Simulation summary

## CdSiN2 (space group Pna21), (100) surface
the study of adsorption in HSE06+D4 (starting from r2SCAN's structures) results
remark: at this coverage
ΔE$_{ads}$ of H (HSE06-D4): -0.91 eV

## TaSi$_2$P$_4$ (0001) surface (space group P6$_3$/mmc)
DFT-r2SCAN results
surface formation energy: 0.04 J m⁻²

## Hf$_8$Si$_7$Se$_9$ (space group P$\bar{4}$m2)
r2SCAN+rVV10 results
shear modulus μ: 69 GPa
elastic modulus: 171 GPa

## Ag2Cd7S8 (space group I-4m2)
r2SCAN+rVV10 results
shear modulus μ: 13 GPa
elastic modulus: 36 GPa

## NaSr$_5$GeSe$_5$ (space group P$\bar{4}$2m)
DFT-HSE06 results
calculated smallest direct gap: 0.72 eV

## Lu3Y4Pd4 (space group I4/mmm)
DFT-r2SCAN results
cell volume per atom: 23.8 Å³/atom

## FeRh$_3$ (space group Pm$\bar{3}$m)
DFT-r2SCAN results
density: 11.24 g cm⁻³
energy above the convex hull of competing phases: 17 meV atom⁻¹
N(E$_F$): 0.87 per eV per atom

## Ba$_{15}$Ca$_8$Mo$_8$O$_{48}$ (space group F$\bar{4}$3m)
DFT-r2SCAN results
highest magnetic moment on any atom: 0.10 Bohr magnetons
saturation magnetization: 0.02 T
modulus of the electron spin polarization P(E$_F$): 91 %
energy change from FM to the most stable non-FM ordering: 4.7 meV per magnetic atom

## ordered In$_{0.75}$Al$_{0.25}$As (space group I$\bar{4}$2m)
DFT-HSE06 results
magnetic moment: 0.00 μB per atom

## 3C-GeC
DFT-r2SCAN results
cell volume per atom: 12.0 Å³/atom

## B20 CoSi (space group P2$_1$3), single antimony impurity atom
DFT-r2SCAN results
Si-site substitutional solution enthalpy of Sb: 2.02 eV
ΔH$_{sol}$(Sb on Si site) at saturation: 2.21 eV
relaxation volume of Sb on the Si site: 9.7 Å^3
binding energy between a vacancy and substitutional antimony on the silicon site: 0.51 eV

## YNi$_4$Si (001) surface (space group Cmmm)
DFT-r2SCAN results
remark: on the YNi2 side of (001), nearest to Ni
kinetic barrier to dissociation of surface-bound NH$_3$ with the r2SCAN meta-GGA: 0.76 eV
r2SCAN TS energy for NH$_3$ dissociation relative to the gas-phase molecule and clean surface: -0.18 eV
NH$_3$ dissociated-state energy with the fragments next to each other (r2SCAN meta-GGA): -1.91 eV

## Rb$_2$SrF$_4$ (130) surface (space group Pbam)
r2SCAN+rVV10 results
remark: perhaps lowered by a distortion
surface formation energy: 0.41 J m⁻²

## Ca$_2$Hf$_3$O$_8$ (10$\bar{2}$) surface (space group P$\bar{1}$)
DFT-r2SCAN results
r2SCAN molecular adsorption energy of H$_2$: -0.14 eV

## CdZnGe2As4 (space group I-4), (102) surface
DFT-r2SCAN results
surface formation energy: 0.65 J m⁻²

## Ca$_2$HfO$_4$ (space group Pmc2$_1$), compare: mixture
RPBE against the same mixture relaxed again results
ΔE$_{RPBE}$ vs. competing-phase mixture: 28 meV atom⁻¹

## Mg$_3$NiNb$_2$O$_9$ (space group P321)
DFT-r2SCAN results
shear modulus μ: 79 GPa
elastic modulus: 205 GPa

## Ta$_2$Os (116) surface (space group I4/mmm)
DFT-r2SCAN results
surface formation energy: 2.98 J m⁻²

## Y$_2$NH$_3$ (space group I$\bar{4}$2d)
DFT-r2SCAN results
E$_{form}$: -1.07 eV/atom

## CaSn$_2$S$_3$ (space group P$\bar{3}$m1)
r2SCAN+rVV10 results
density: 4.28 g cm⁻³
energy above the convex hull of competing phases: 98 meV atom⁻¹
cohesive energy (E$_{coh}$): 4.12 eV/atom

## CuSnI$_3$ (space group R$\bar{3}$), H at an interstitial site
the study of a defect (r2SCAN+rVV10, against HSE06's band edges, with one trapped carrier's self-interaction removed) results
energy of formation of the defect with the Fermi energy at the gap centre, in the growth limit that favours it: 1.23 eV

## Cu$_3$Ga$_4$Se$_8$ (001) surface (space group I$\bar{4}$m2)
RPBE results
remark: relaxed again to a volume 10% larger than its try's
E$_{ad}$ of H using RPBE: -0.47 eV

## TlSmS$_2$ (0001) surface (space group R$\bar{3}$m)
r2SCAN+rVV10 results
surface formation energy: 0.32 J m⁻²

## K$_2$CaMg$_5$Sn$_4$Sb$_6$O$_{30}$ (0001) surface (space group P3)
r2SCAN+rVV10 results
semi-local DFT ionization potential (IP): 3.76 eV
E$_{vac}$ − E$_{CBM}$ (semilocal DFT): 0.48 eV

## Sr$_5$AuBi$_3$ (space group P6$_3$/mcm)
r2SCAN+rVV10 results
magnetic moment: 0.00 μB per atom

## SrLu$_2$S$_4$ (space group Pnma)
DFT-HSE06 results
calculated smallest direct gap: 2.66 eV
calculated fundamental gap including spin–orbit effects: 2.64 eV

## olivine-type Ca$_2$SnS$_4$ (112) surface
r2SCAN+rVV10 results
valence band maximum below the vacuum level: 5.69 eV

## Na$_2$Y$_3$AgTe$_6$ (space group C2/m)
r2SCAN+rVV10 results
magnetic moment: 0.00 μB per atom

## MoAlSi (space group Fdd2)
DFT-r2SCAN results
shear modulus μ: 126 GPa
elastic modulus: 310 GPa

## Os$_5$Pd$_2$ (space group R$\bar{3}$m)
DFT-r2SCAN results
magnetic moment: 0.00 μB per atom

## Cs$_2$KHgInTeS$_3$ (space group P2$_1$/c), S vacancy
the study of a defect in HSE06 (with r2SCAN's lattice and size correction) results
HSE06 donor charge transition level below the conduction band minimum: 1.68 eV
depth of the deepest anion vacancy level from the nearest band edge (HSE06): 0.79 eV

## Si$_{39}$C$_{41}$ (space group Pm)
DD-r2SCANH results
calculated band gap: 3.39 eV